First-principles data

Within hybrid DFT (HSE06), CdCoCl4 in C2/m is found to have a theoretical monolayer energy gap of 4.41 eV.

a Cu2InBSe4(101) slab in I-4 (Se termination above B, from the bulk band edges) was studied in DFT (r2SCAN), where its ionization energy equals 5.33 eV.

A substitutional bismuth impurity adjacent to oxygen in an interstitial position in c-Si was studied in hybrid DFT (HSE06) (remark: shallow levels aren't counted), where its most favorable charge state for all EF from VBM to CBM equals 1 e.

Within DFT (r2SCAN), a FeNi3(001) slab in C2/m (half a plane of Ni termination above Ni and Fe) is found to have a Δz of surface Ni (positive away from the slab center) of -0.14 Å.

Strontium substituting for zirconium adjacent to hydrogen in an interstitial position in monoclinic ZrO2 was studied in hybrid DFT (HSE06) (remark: the host may rearrange around Sr_Zr–H_i(+1); the host may rearrange around Sr_Zr(0)), where its complex binding energy ((Sr_Zr-H_i)[+1] from Sr_Zr[0] + H_i[+1], positive = bound) equals 0.32 eV.

Chromium substituting for copper in Cu2GaBS4 in I-4 (site at 0 0 0, multiplicity 2, Wyckoff letter a) was studied in r2SCAN with HSE06 band edges, where its number of unpaired electrons in the +2 charge state equals 3, its number of unpaired electrons in the +1 charge state equals 4, its number of unpaired electrons in the 0 charge state equals 5, its number of unpaired electrons in the -1 charge state equals 4 and its number of unpaired electrons in the -2 charge state equals 3.

a VSbO4(101) slab in I41md (half a plane of O termination above Sb, from the bulk band edges) was studied in hybrid DFT (HSE06), where its ionization energy equals 5.46 eV.

Lithium substituting for magnesium adjacent to a vacant magnesium site in B1 MgO was studied in DFT (r2SCAN) (remark: the host may rearrange around Li_Mg–v_Mg(+1)), where its (+1/0) defect level above the top of the valence band equals -0.09 eV.